Calculated properties

| crystal | functional | remark | result |
|---|---|---|---|
| Fm-3m BaS(100) on Fm-3m Na2S(110) | r²SCAN+rVV10 | - | work of separation 0.718 J/m²; shortest distance across 2.86 Å; interface dipole -0.471 eV |
| P4/mmm Sr2Nb5O9(001) on Pnma SrHfO3(010) | r²SCAN+rVV10 | this method failed a lab check: work of separation | work of separation 2.86 J/m² |
| TiO2(101) [P4_2/mnm] with a PrAlO3(10-11) overlayer | r²SCAN+rVV10 | - | work of separation 2.11 J/m²; shortest distance across 1.83 Å; interface dipole -0.170 eV |
| hexagonal MoS2(0001) with a HfN(100) overlayer, fit 2 | r²SCAN+rVV10 | this method failed a lab check: work of separation | work of separation 1.20 J/m² |
| CaO(100) with a PdCoO2(0001) overlayer | r²SCAN+rVV10 | this method failed a lab check: work of separation | work of separation 1.61 J/m² |
| CuInTe2(001) with a Ti3AlN(100) overlayer | r²SCAN+rVV10 | this method failed a lab check: work of separation | work of separation 1.89 J/m² |
| Ag2SO4(001) with a ZnO(11-20) overlayer | r²SCAN+rVV10 | - | work of separation 0.885 J/m²; shortest distance across 2.13 Å; interface dipole 0.418 eV |
| I-42d ZnSnSb2(101) on I-42d CuGaS2(101) | r²SCAN+rVV10 | - | work of separation 0.794 J/m²; shortest distance across 2.36 Å; interface dipole -0.126 eV |
| NaLuS2(10-14) with a PdAs2(100) overlayer | r²SCAN+rVV10 | this method failed a lab check: work of separation | work of separation 0.542 J/m² |
| Ge(110) with a V2MoO8(010) overlayer | r²SCAN+rVV10 | - | work of separation 1.54 J/m²; shortest distance across 1.80 Å |
| PbF2(110) with a CuGaO2(01-12) overlayer | r²SCAN+rVV10 | - | work of separation 0.692 J/m²; shortest distance across 1.94 Å; interface dipole 1.29 eV |
| YOF(0001) with a CeO2(111) overlayer | r²SCAN+rVV10 | - | work of separation 1.45 J/m²; shortest distance across 2.40 Å; interface dipole -0.631 eV |
| Pnnm Bi2O2S(021) on P-3m1 La2O3(0001), fit 2 | r²SCAN+rVV10 | - | work of separation 0.815 J/m²; shortest distance across 2.23 Å; interface dipole 0.435 eV |
| Ru(10-11) with a NbTe2(20-1) overlayer | r²SCAN+rVV10 | - | work of separation 2.06 J/m²; shortest distance across 2.59 Å; contact potential -0.0131 eV |
| Fm-3m Rh(100) on Pmc21 AlGaN2(010) [wurtzite (10-10)] | r²SCAN+rVV10 | this method failed a lab check: work of separation | work of separation 3.01 J/m² |
| TiSi2(111) [Fddd] with a Mo5Si3(100) overlayer | r²SCAN+rVV10 | - | work of separation 3.69 J/m²; shortest distance across 2.40 Å; contact potential -0.338 eV |
| CaF2(110) with a TbMg(110) overlayer | r²SCAN+rVV10 | this method failed a lab check: work of separation | work of separation 1.05 J/m² |
| F-43m ZnTe(110) on F-43m NbRuSb(110), fit 2 | r²SCAN+rVV10 | - | work of separation 1.33 J/m²; shortest distance across 2.47 Å; interface dipole 0.282 eV |
| P4/nmm InBi(102) on Pnna BiNbO4(010) | r²SCAN+rVV10 | this method failed a lab check: work of separation | work of separation 0.504 J/m² |
| Ga2O3(100) (β-gallia type)/Pd(111) interface | r²SCAN+rVV10 | this method failed a lab check: a work of adhesion's change between two substrates | work of separation 0.990 J/m²; work of adhesion (at most twice the metal's surface energy) 0.991 J/m²; contact angle 118 degrees |
| BAs(110) with a hexagonal BN(0001) overlayer, fit 3 | r²SCAN+rVV10 | - | work of separation 0.294 J/m²; shortest distance across 3.39 Å; interface dipole -0.261 eV |
| Ru(10-11) with a MoSi2(101) overlayer, fit 4 | r²SCAN+rVV10 | - | work of separation 4.99 J/m²; shortest distance across 2.25 Å; contact potential 0.116 eV |
| monoclinic HfZrO4(001) [ferroelectric hafnia (100)] with a Sr4As2O(001) overlayer | r²SCAN+rVV10 | - | work of separation 1.27 J/m²; shortest distance across 2.52 Å; interface dipole -1.54 eV |
| scheelite-type BaWO4(101)/Au(111) interface | r²SCAN+rVV10 | this method failed a lab check: a work of adhesion's change between two substrates | work of separation 0.460 J/m²; work of adhesion (at most twice the metal's surface energy) 0.460 J/m²; contact angle 129 degrees |
| R-3m RbLaS2(10-14) on Fd-3m Ge(100) | r²SCAN+rVV10 | - | work of separation 0.743 J/m²; shortest distance across 2.39 Å; interface dipole -1.66 eV |
| F-43m InAs(110) on Fd-3m MgSc2S4(110) | r²SCAN+rVV10 | - | work of separation 0.658 J/m²; shortest distance across 2.54 Å; interface dipole 0.00205 eV |
| Fm-3m CoSi2(110) on I-42m NiSi3P4(102) | r²SCAN+rVV10 | this method failed a lab check: work of separation | work of separation 2.32 J/m² |
| Mo2N(001) with an Y2C3(100) overlayer | r²SCAN+rVV10 | - | work of separation 2.29 J/m²; shortest distance across 1.96 Å; contact potential -1.10 eV |
| Si(100) with a cubic ZnS(110) overlayer, fit 3 | r²SCAN+rVV10 | - | work of separation 1.30 J/m²; shortest distance across 2.28 Å; interface dipole -0.248 eV |
| P4/mbm YB4(100) on Fm-3m TiN(100) | r²SCAN+rVV10 | - | work of separation 1.42 J/m²; shortest distance across 2.26 Å; contact potential 0.887 eV |
| ZnGeO3(0001) with a Bi2Te3(0001) overlayer | r²SCAN+rVV10 | - | work of separation 0.432 J/m²; shortest distance across 2.95 Å; interface dipole -0.534 eV |
| CaF2(111) with a Nb2Se3(10-1) overlayer | r²SCAN+rVV10 | this method failed a lab check: work of separation | work of separation 0.355 J/m² |